First-principles data

H2* → 2 H* on ethylbenzene-precovered Ru(10-15) (2.4 PhEt nm⁻²), 1.69 nm² cell, PhEt: ethylbenzene; rev-vdW-DF2 (remark: not checked against measurements; an adsorbed state may be short-lived; it may split as it lands); ΔE_rxn (species adsorbed separately): -1.26 eV
tungsten in Im-3m, substitutional Hf (W site) at the 1/2⟨111⟩ dislocation of screw character, Burgers vector 1/2⟨111⟩, line along ⟨111⟩, one defect per 8.2 Å of line; DFT (PBEsol); nearest-neighbor distance of Hf in the bulk: 2.77 angstrom; Löwdin charge of Hf in the bulk: -0.13 e
α-AlF3(01-12) at the hexacoordinated surface site, top Al atom (originally bonded to 6 F) carrying 1 NMe2 (the surface has 1 F fewer), 1.92 nm² cell; r2SCAN+rVV10; atomic charge of Al from Bader analysis: 2.63 e; net Bader charge of all ligands: -0.76 e; Δz(Al), outward positive: -0.02 angstrom; minimum bond length of the Al atom to the surface: 1.85 angstrom; number of unbroken bonds between the Al atom and the surface: 5
substitutional N on an O site near the amorphous HfO2/amorphous InGa3Zn2O8 interface, 0.1 Å into the amorphous InGa3Zn2O8 from interface 1, at a site bonded to 2 Hf + 1 In; HSE06 hybrid DFT (remark: one site in one model; the glass itself may hold the carrier; includes a wider rearrangement of the stack; not converged with the cell's size; this method missed its lab check; includes rebonding); E − E_V of amorphous InGa3Zn2O8 for the vertical +5 → +4 transition: 3.68 eV; relaxation energy after the vertical transition from charge +5 to +4: 1.72 eV; E − E_V of amorphous InGa3Zn2O8 for the vertical +4 → +5 transition: 0.57 eV; relaxation energy after the vertical transition from charge +4 to +5: 1.38 eV; ΔQ between the relaxed geometries of charge states +5 and +4: 7.2 amu^½ Å
otherwise clean Si(001)-2×1 with a top layer of Ge, reaction SbH* → Sb* + H* (decomposition of an adsorbed fragment; the group's H moves to a surface Ge atom that is two bonds from its site) bridging the two atoms of one dimer (Ge and Ge), 2.36 nm² cell; r2SCAN+rVV10 (remark: this method missed its lab check on barriers; a spin crossing wasn't calculated; the path was followed in a higher electronic state); activation energy E_a: 0.73 eV; ΔE‡_rev: 0.78 eV
Si(100)-(2×1):H with one H bonded to each Si of every dimer, band of the bend of CH bonded to two C and Si (mixed with the bend of CH bonded to two C; C-C stretch of CH bonded to two C; the 3rd highest in wavenumber of 3 such; one mode per cell) at the reacting site after the step Si-H* + CoCp2 → Si-C5H5* + CoH(C5H5), 1.2 nm² cell; DFT (PBEsol) (remark: not checked against measurements; the product may have lower forms; rough, from few k-points); total in-plane IR intensity per cell (both components added): 100 km/mol
the reaction Cu(cyclo[CCHCHCHCH])* → Cu* + cyclo[CCHCHCHCH]* on Cu(111); harmonic transition-state theory on rev-vdW-DF2 (remark: this method missed its lab check on barriers); log10 of the reverse rate constant in s⁻¹ at 300 °C, per site at unit coverages: 12.0
tantalum(V) nitride in Cmcm, Ir on the Ta site (Ir_Ta), on the 8f site with 6 N neighbours at a mean 2.09 Å, with the pure elements as reservoirs; HSE06 hybrid DFT (remark: an unsure finite-size correction; a hybrid suits this metal reservoir poorly; not checked against measurements); defect formation energy of the +6 charge state for E_F at the valence band edge: 3.11 eV
cadmium telluride in F-43m, in biaxial tension in (100), equal strains in the plane, free along its normal; r2SCAN meta-GGA (remark: past the first instability in r2SCAN; on a coarse k-mesh that may miss the band edges); E_g at the highest stress reached with r2SCAN: 0.00 eV
the reaction BH2* → BH* + H* on Pt(111); optB88-vdW//rev-vdW-DF2 (remark: the same calculation in rev-vdW-DF2 missed its lab check; no saddle was found on the path); E_max(proposed path) − E(adsorbed reactant): 0.00 eV
silicon dioxide, PKA on the Si sublattice, α-quartz structure, bonded to 4 O, 180-atom cell at 0 K, kicked along [-0.06 -0.94 1 0.29], 48° from pointing at a bonded neighbour, on a line that passes 1.2 Å from the O atom 1.1 Å ahead, one trajectory after a recoil of 35.7 eV; r2SCAN molecular dynamics; kinetic energy of the primary knock-on atom at 3.59 fs: 29.18 eV; kinetic energy of the primary knock-on atom at 5.07 fs: 25.22 eV; kinetic energy of the primary knock-on atom at 7.46 fs: 20.97 eV; kinetic energy of the primary knock-on atom at 11.05 fs: 17.88 eV; kinetic energy of the primary knock-on atom at 17.09 fs: 13.79 eV; kinetic energy of the primary knock-on atom at 25.19 fs: 10.09 eV
otherwise H-covered AlN(0001), reaction H2O(g) + C2H5* → OH* + C2H6(g) (exchange with a surface group; the molecule's H atom bonds to the surface group's C atom, and the rest of the molecule stays on the surface) at a surface Al atom, H on three top atoms in four, a neighbouring Al bears H, 1.00 nm² cell; RPBE//r2SCAN+rVV10 (remark: not checked against measurements; the surface rearranged as it relaxed); reactant E_ad (negative for exothermic adsorption): -1.43 eV; net energy change from isolated reactants to isolated products: -1.87 eV; reaction energy from isolated reactants to adsorbed products (before desorption): -1.81 eV; desorption energy of the gas-phase product: -0.07 eV
Sc on Hf's site in free-standing monolayer 1T-HfS2; dielectric-dependent range-separated hybrid r2SCAN; favoured charge state q for E_F in the middle of the gap: -1 e; q_max (stable charge states): 1 e; lowest stable charge state: -1 e
pristine (111) facet of Al, ordered monolayer of the phosphonic acid C11H26NO3P (R-PO(OH)2 → RPO3H* + ½ H2, R = 11-aminoundecyl), 4.15 molecules per nm², 2 per cell; rev-vdW-DF2 (remark: this kind of calculation missed its lab check; such changes were mostly too negative; a thicker slab binds a little more weakly); ΔΦ: -2.12 eV
graphene-supported Re_4 cluster, lowest form found, unreacted with the surface; DFT (PBEsol) (remark: the same calculation in r2SCAN+rVV10 missed its lab check); energy released per atom when isolated adatoms aggregate into the cluster (positive if exothermic): 3.80 eV; E_(N−1) + E_1 − E_N (adsorbed clusters and isolated adatom): 5.42 eV
wurtzite gallium(III) nitride, complex formed by F in an interstitial position and Mn on the Ga site (F_i–Mn_Ga), charge -1, spin 2, about Cs symmetry, nucleus: F with 1 Mn at 1.82 Å and 2 Ga at 2.04 Å, part of the defect, 1.82 Å from the atom with the most spin; HSE06 hybrid DFT (remark: in a test radical the isotropic part was over 25% off the all-electron value); ¹⁹F hyperfine A-tensor eigenvalue with the smallest absolute value: 14.5 MHz; ¹⁹F principal hyperfine coupling constant (intermediate in magnitude): 15.0 MHz; ¹⁹F principal hyperfine coupling constant (largest in magnitude): -17.7 MHz; core contribution to the ¹⁹F Fermi-contact hyperfine coupling: 4.38 MHz